BEEF-vdW predicts that monoclinic ordered Mg₀.₂₅Hg₀.₇₅Se (No. 7) (uniaxial strain ε = -1% along [001]) has a volume of 30.6 Å³ per atom.
DFT-r2SCAN predicts that Pt4Ag2Se3S3 (P3m1) has a volume of 19.7 Å³ per atom.
DFT-PBEsol gives cubic CeInLi₂ (No. 225) a volume of 20.6 Å³ per atom.
r²SCAN+rVV10 predicts that orthorhombic CuTaTe₅ (No. 63) has a volume of 27.6 Å³ per atom.
DFT-PBEsol gives chalcopyrite CdP₂Si (uniaxial strain ε = -2.4% along [110]) a volume of 20.7 Å³ per atom.
DFT-PBEsol predicts that rhombohedral BiGa₅P₂Sb₂ (No. 160) has a volume of 25.6 Å³ per atom.
MACE-MPA-0 (machine-learned potential) predicts that Pd3Co3Pt2Ni2 (P4mm) has a volume of 13.4 Å³ per atom.
PET-OMAD-S+D3(BJ) (machine-learned potential) gives orthorhombic ordered AlP₀.₈₇₅As₀.₁₂₅ (No. 42) a volume of 20.2 Å³ per atom.